First-principles data

C2 N2 Nb3 Ta1 (Pmm2), (001) in-plane biaxial strain of +1% | PET-OMAD-S (machine-learned potential) | atomic volume: 11.1 Å^3/atom
InGaAl8Sb10 (Cm) | DFT (PBE) | mean bond length between the Sb site and its 4 nearest neighbours: 2.715 Å
GaAlNAs (P3m1), -1% biaxial strain in the (0001) plane | r2SCAN meta-GGA | strain energy: 2.021 meV atom⁻¹ | mean in-plane normal stress in the tension-positive convention: -2.047 GPa
Hf1 O6 Zr2 (P3̄m1), pressure: 2 GPa | optB86b-vdW | conduction-band effective mass: 0.90 mₑ